H2InCl5 (space group P1) | MACE-MPA-0+D3(BJ) (machine-learned potential) | formation energy: -0.96 eV/atom